GeHfO4 (space group P-3m1, #164), P3m1 order with 38% unlike pairs by r2SCAN meta-GGA → density 3.485 g/cm³, mean distance to the nearest neighbour 1.799 Å, lattice constant a 5.907 Å, lattice constant c 19.88 Å
Y4SbO4Cl (space group P2/m, #10) by MACE-MPA-0 (machine-learned potential) → lowest optical phonon at the zone centre (negative if imaginary) -62.47 cm⁻¹
HfSnSi2O8 (space group I-4m2, #119) by DFT (PBE) → formation energy -2.56 eV/atom
CrTiN2 (space group P4/mmm, #123), -2% uniaxial strain along [001] by DFT (PBE) → mean transverse strain 0.306 %
TaWC2 (space group Imm2, #44) by DFT (PBEsol) → density 14.97 g/cm³, mean distance to the nearest neighbour 2.191 Å, lattice constant a 2.948 Å, lattice constant b 5.706 Å, lattice constant c 5.129 Å, mean distance from the W site to its 6 nearest neighbours 2.214 Å
FePtB (space group Fmmm, #69), on the lattice of FeCoB by DFT (PBE) → density of states within about 0.2 eV of the Fermi level 0.786 states/eV per atom, spin polarisation near the Fermi level -32.81 %, largest spin moment on one atom 1.631 μB
Ge2O3H2 (space group R-3), +2.25% shear strain between [11-20] and [1-100] by r2SCAN+D3(BJ) → hole mass (harmonic mean over directions) 2.470 m_e, energy relative to the unstrained cell 0.183 meV/atom, shear stress 0.217 GPa
GaAl2P3 (space group C222, #21), -2% biaxial strain in the (010) plane by DFT-LDA (remark: doubtful) → mean electron effective mass 0.35 m_e
Al2AsSb (space group R3m) by DFT (PBE) → bulk modulus 56 GPa
Fe6CuSn4 (space group R-3m, #166), at 5 GPa by DFT-LDA → net magnetic moment 1.06 μB/atom
YGaS3 (space group R3c, #161), at 0.5 GPa by BLYP → mean electron effective mass 0.59 m_e
YLi2B2C (space group I4/mmm, #139) by LAK (remark: doubtful: it includes the strain energy of another functional's geometry) → formation energy -0.20 eV/atom